| Compound | Symmetry | Theory | Reciprocal of the direction-averaged inverse hole effective mass [m₀] |
|---|---|---|---|
| boron antimonide | No. 136 | r2SCAN meta-GGA | 0.260 |